Computed values

| Crystal | System | Theory | Remark | Result |
|---|---|---|---|---|
| MnP-type PtSi(010)–rock-salt TaN(111)–MnP-type PtSi(010) trilayer with 7 atomic planes of Ta-terminated TaN | bottom/middle/top, surface cell ratio 1:4:1, ε_max = 2.9%, in-plane rotation of close-packed rows between adjacent crystals 15° (lower interface), 15° (upper interface) | r²SCAN | an idealized interface; a layer is distorted or partly rebuilt | vertical distance between the facing atomic planes of TaN and the PtSi above it 2.19 Å; d_min(N-Si) between the TaN and the top PtSi 3.29 Å; d_min(N-Pt) between the TaN and the top PtSi 3.48 Å; d_min(Ta-Si) between the TaN and the top PtSi 2.59 Å; d_min(Ta-Pt) between the TaN and the top PtSi 2.67 Å |
| the fcc Rh(111) / 7 atomic planes of bcc Mo(110) / fcc Rh(111) junction | listed from the bottom up, matched at 6:5:6 surface cells, strained by up to 3%, each crystal's close-packed rows turned from the last one's by 19° then 19°, the two leads twinned | r²SCAN | an idealized interface | out-of-plane separation Δz between adjacent Mo and upper Rh layers 2.24 Å; shortest molybdenum–rhodium distance between the molybdenum and the rhodium on top of it 2.42 Å |